According to HSE06, monoclinic K3Co(CN)6 has an electronic permittivity of 2.35, a refractive index of 1.53, a birefringence of 0.013, a reflectance below the gap of 0.044 and an electronic polarisability of 21.3 Å³ per formula unit. According to r²SCAN, triclinic Lu1 Na1 P2 S6 [P-1] has an electronic permittivity of 4.94, an ionic permittivity of 5.02, a refractive index of 2.22, a birefringence of 0.218, a reflectance below the gap of 0.144 and an electronic polarisability of 30.2 Å³ per formula unit. At the HSE06 level, MnSnMoO6 [P42nm] shows an electronic permittivity of 6.28, a refractive index of 2.51, a birefringence of 0.080, a reflectance below the gap of 0.185 and an electronic polarisability of 15.3 Å³ per formula unit. At the r2SCAN and r2SCAN+rVV10 level, rhombohedral In1 S1 Te1 Y1 [R3m] shows an electronic permittivity of 9.31, an ionic permittivity of 12.4, a refractive index of 3.05, a birefringence of 0.222, a reflectance below the gap of 0.256 and an electronic polarisability of 20.9 Å³ per formula unit. At the HSE06 level, tetragonal Ag1 In1 S4 Si1 [I-4] shows an electronic permittivity of 5.09, a refractive index of 2.26, a birefringence of 0.013, a reflectance below the gap of 0.149 and an electronic polarisability of 23.3 Å³ per formula unit. At the r2SCAN and r2SCAN+rVV10 level, SrCaTeSe [R3m] shows an electronic permittivity of 5.35, an ionic permittivity of 5.45, a refractive index of 2.31, a birefringence of 0.007, a reflectance below the gap of 0.157 and an electronic polarisability of 17.6 Å³ per formula unit. According to HSE06, triclinic Ag2 Ba1 Se1 Si1 Te3 [P1] has an electronic permittivity of 7.46, a refractive index of 2.73, a birefringence of 0.257, a reflectance below the gap of 0.215 and an electronic polarisability of 39.2 Å³ per formula unit. According to HSE06, CaFeGe2O6 [C2/c] has an electronic permittivity of 3.37, a refractive index of 1.84, a birefringence of 0.047, a reflectance below the gap of 0.087 and an electronic polarisability of 12.8 Å³ per formula unit. According to r2SCAN and r2SCAN+rVV10, beta-InSe has an electronic permittivity of 7.08, an ionic permittivity of 2.39, a refractive index of 2.66, a birefringence of 0.090, a reflectance below the gap of 0.206 and an electronic polarisability of 9.45 Å³ per formula unit. In the lab, it shows an electronic permittivity of 6.7 (β, in the basal plane, 298 K, Lorentz oscillator reflectance fit). At the r²SCAN level, MgGeN2 [I-42d] shows an electronic permittivity of 4.72, an ionic permittivity of 4.01, a refractive index of 2.17, a birefringence of 0.081, a reflectance below the gap of 0.137 and an electronic polarisability of 6.20 Å³ per formula unit. At the HSE06 level, SrNiN3 [C2/m] shows an electronic permittivity of 5.88, a refractive index of 2.43, a birefringence of 1.268, a reflectance below the gap of 0.173 and an electronic polarisability of 12.5 Å³ per formula unit. According to HSE06, tetragonal Hf3 O8 Si1 [I-42m] has an electronic permittivity of 4.13, a refractive index of 2.03, a birefringence of 0.052, a reflectance below the gap of 0.116 and an electronic polarisability of 15.5 Å³ per formula unit. At the HSE06 level, monoclinic O9 Sr3 W2 [C2/c] shows an electronic permittivity of 4.09, a refractive index of 2.02, a birefringence of 0.110, a reflectance below the gap of 0.114 and an electronic polarisability of 21.9 Å³ per formula unit. According to HSE06, tetragonal Mg1 Se4 Sn1 Zn1 [I-4] has an electronic permittivity of 5.99, a refractive index of 2.45, a birefringence of 0.080, a reflectance below the gap of 0.176 and an electronic polarisability of 27.5 Å³ per formula unit. According to r2SCAN+U and HSE06, tetragonal Ag1 F6 Ni2 [P42/mnm] (remark: has imaginary modes) has an electronic permittivity of 2.94, a refractive index of 1.71, a birefringence of 0.007, a reflectance below the gap of 0.069, an electronic polarisability of 10.3 Å³ per formula unit and a highest polar longitudinal frequency of 534 cm-1. According to r2SCAN and r2SCAN+rVV10, cubic Be1 Cd3 Se4 [P-43m] has an electronic permittivity of 6.31, an ionic permittivity of 3.30, a refractive index of 2.51, a birefringence of 0.000, a reflectance below the gap of 0.185 and an electronic polarisability of 30.6 Å³ per formula unit. At the r2SCAN and r2SCAN+rVV10 level, GaGeAsSe [P3m1] shows an electronic permittivity of 9.14, an ionic permittivity of 1.47, a refractive index of 3.02, a birefringence of 0.417, a reflectance below the gap of 0.253 and an electronic polarisability of 17.1 Å³ per formula unit. According to HSE06, orthorhombic Ba3 Co4 O12 Sr1 [Pmm2] has an electronic permittivity of 5.18, a refractive index of 2.28, a birefringence of 0.707, a reflectance below the gap of 0.152 and an electronic polarisability of 36.0 Å³ per formula unit. At the r²SCAN level, NaDy(SO4)2·H2O [P3121] (remark: has imaginary modes) shows an electronic permittivity of 2.56, a refractive index of 1.60, a birefringence of 0.055, a reflectance below the gap of 0.053, an electronic polarisability of 13.9 Å³ per formula unit and a highest polar longitudinal frequency of 3809 cm-1. According to r2SCAN+rVV10 and PBEsol+U, monoclinic Cr1 P1 S1 Se3 [C2/m] has an electronic permittivity of 10.2, an ionic permittivity of 1.64, a refractive index of 3.19, a birefringence of 1.018, a reflectance below the gap of 0.273 and an electronic polarisability of 24.8 Å³ per formula unit. According to HSE06, rhombohedral B3 In1 O9 Sr3 [R-3] has an electronic permittivity of 3.00, a refractive index of 1.73, a birefringence of 0.029, a reflectance below the gap of 0.072 and an electronic polarisability of 18.8 Å³ per formula unit. According to r2SCAN and PBEsol+U, tetragonal La2 Mn2 O3 Se2 [I4/mmm] has an electronic permittivity of 6.86, an ionic permittivity of 20.6, a refractive index of 2.62, a birefringence of 0.101, a reflectance below the gap of 0.200 and an electronic polarisability of 25.5 Å³ per formula unit. At the HSE06 level, orthorhombic C2 Li1 N4 Y1 [Pbcn] shows an electronic permittivity of 3.49, a refractive index of 1.87, a birefringence of 0.556, a reflectance below the gap of 0.092 and an electronic polarisability of 11.4 Å³ per formula unit. At the r²SCAN level, tetragonal Bi2 Cl1 Er1 O4 [P4/mmm] shows an electronic permittivity of 5.06, an ionic permittivity of 18.3, a refractive index of 2.25, a birefringence of 0.140, a reflectance below the gap of 0.148 and an electronic polarisability of 18.1 Å³ per formula unit. According to r2SCAN and r2SCAN+rVV10, orthorhombic Cs2 S3 [Cmc21] has an electronic permittivity of 3.70, an ionic permittivity of 3.17, a refractive index of 1.92, a birefringence of 0.213, a reflectance below the gap of 0.100 and an electronic polarisability of 18.9 Å³ per formula unit. At the HSE06 level, monoclinic C8H14O12Sr2 [P21/c] shows an electronic permittivity of 2.44, a refractive index of 1.56, a birefringence of 0.053, a reflectance below the gap of 0.048 and an electronic polarisability of 26.1 Å³ per formula unit. According to HSE06, monoclinic Ba1 O3 Sn2 [C2/c] has an electronic permittivity of 5.13, a refractive index of 2.27, a birefringence of 0.127, a reflectance below the gap of 0.150 and an electronic polarisability of 17.4 Å³ per formula unit. At the HSE06 level, orthorhombic O4 S1 Si1 Y2 [Pbcm] shows an electronic permittivity of 4.10, a refractive index of 2.03, a birefringence of 0.035, a reflectance below the gap of 0.115 and an electronic polarisability of 13.6 Å³ per formula unit. At the r²SCAN level, monoclinic O6 Rh1 Sb1 Sr2 [P21/c] shows an electronic permittivity of 6.38, an ionic permittivity of 8.70, a refractive index of 2.53, a birefringence of 0.031, a reflectance below the gap of 0.187 and an electronic polarisability of 19.3 Å³ per formula unit. According to HSE06, RbPbIO6 [P6322] has an electronic permittivity of 3.06, a refractive index of 1.75, a birefringence of 0.319, a reflectance below the gap of 0.074 and an electronic polarisability of 15.7 Å³ per formula unit. At the r2SCAN+U and HSE06 level, monoclinic Ca2 O6 Ta1 V1 [P21/c] shows an electronic permittivity of 4.44, an ionic permittivity of 19.1, a refractive index of 2.11, a birefringence of 0.023, a reflectance below the gap of 0.127 and an electronic polarisability of 14.9 Å³ per formula unit. According to HSE06, K3NaTh2O6 [C2/c] has an electronic permittivity of 3.07, a refractive index of 1.75, a birefringence of 0.107, a reflectance below the gap of 0.075 and an electronic polarisability of 20.8 Å³ per formula unit.